{"formula": "trigonal Al₆CoCu₂Ru", "sg": "P3m1, #156", "case": "neutral Cu vacancy (next to 8 Al and 3 Ru), 40-atom cell, from the pure elements", "xc": "SCAN+rVV10", "remark": "doubtful: it includes the strain energy of another functional's geometry", "E_f [eV]": 1.79}